At the LAK + Boltzmann transport with a constant relaxation time level, Rh₂LaGe₂ (space group I4/mmm) (r2SCAN-optimized geometry) (remark: the same calculation in r2SCAN missed its lab check on Hall coefficients for a constant mean free path; a component's sign depends on the scattering that is assumed; so anisotropic that a polycrystal's value can lie far from the mean) shows an ordinary weak-field Hall coefficient at 295 K (negative if electron-like) (field along a) of 5.11 ×10⁻¹⁰ m³/C, an ordinary weak-field Hall coefficient at 295 K (negative if electron-like) (field along c) of 3.06 ×10⁻¹⁰ m³/C and an ordinary weak-field Hall coefficient at 295 K (negative if electron-like) (averaged over directions) of 4.43 ×10⁻¹⁰ m³/C.
At the rev-vdW-DF2 with HSE06 band edges level, substitutional vanadium in diamond cubic silicon (chemical potentials referenced to the elemental phases) (remark: not checked against measurements) shows a formation energy with Fermi level in mid gap of 2.81 eV and a most stable charge with Fermi level in mid gap of -1 e.